{"compound": "PtSbSe", "space_group": "P213", "method": "DFT (PBE)", "heat of formation [eV/atom]": -0.42}
{"compound": "BeCN2", "space_group": "Pna21", "method": "r2SCAN+rVV10", "heat of formation [eV/atom]": -0.54}
{"compound": "Cs2HgI4", "space_group": "P21/m", "method": "DFT (PBE)", "heat of formation [eV/atom]": -1.07}
{"compound": "AgFeSe2", "space_group": "R3m", "method": "r2SCAN+rVV10", "heat of formation [eV/atom]": -0.18}
{"compound": "Cs2TlNbTe4", "space_group": "I-42d", "method": "r2SCAN+rVV10", "heat of formation [eV/atom]": -0.77}
{"compound": "Pt2C2O2Cl3", "space_group": "P-1", "method": "r2SCAN+D4", "heat of formation [eV/atom]": -0.68}
{"compound": "Na2GdI5", "space_group": "C2/m", "method": "r2SCAN+rVV10", "heat of formation [eV/atom]": -1.48}
{"compound": "Ba3Er2O6", "space_group": "Cmcm", "method": "hybrid DFT (HSE06)", "heat of formation [eV/atom]": -3.10}